Simulation summary

[r2SCAN+rVV10] orthorhombic Na₅PS₄Br₂ (Amm2): ρ = 2.44 g cm⁻³, formation energy ΔE_cp relative to the most competing phases = 59 meV/atom, cohesive energy = 3.29 eV atom⁻¹
[DFT-r2SCAN] PbPa2O6 (P-31m): ρ = 8.23 g cm⁻³, formation energy ΔE_cp relative to the most competing phases = 134 meV/atom, cohesive energy = 6.77 eV atom⁻¹
[DFT-r2SCAN] TaGa2Al (I4/mmm): ρ = 9.33 g cm⁻³, formation energy ΔE_cp relative to the most competing phases = 66 meV/atom, cohesive energy = 4.53 eV atom⁻¹, density of states at the Fermi level = 0.15 per eV per atom
[DFT-r2SCAN] orthorhombic Th₁₀Pt₈Sn₅ intermetallic (Fmm2): ρ = 12.89 g cm⁻³, formation energy ΔE_cp relative to the most competing phases = 122 meV/atom, cohesive energy = 6.30 eV atom⁻¹, density of states at the Fermi level = 0.67 per eV per atom
[DFT-PBEsol] tetragonal Li₂Pd₂Al intermetallic (I4/mmm): ρ = 5.97 g cm⁻³, formation energy ΔE_cp relative to the most competing phases = 22 meV/atom, density of states at the Fermi level = 0.28 per eV per atom
[DFT-r2SCAN] Mo2PS2 (P63/mmc): ρ = 5.49 g cm⁻³, formation energy ΔE_cp relative to the most competing phases = 37 meV/atom, cohesive energy = 4.94 eV atom⁻¹, density of states at the Fermi level = 0.13 per eV per atom
[r2SCAN+rVV10] orthorhombic strontium magnesium selenide (Sr₂MgSe₃) (Cmc2₁): ρ = 4.28 g cm⁻³, formation energy ΔE_cp relative to the most competing phases = 96 meV/atom, cohesive energy = 4.28 eV atom⁻¹
[r2SCAN+rVV10] trigonal Pt₂Be intermetallic (P3̄m1): ρ = 16.96 g cm⁻³, formation energy ΔE_cp relative to the most competing phases = 75 meV/atom, cohesive energy = 5.88 eV atom⁻¹, density of states at the Fermi level = 0.33 per eV per atom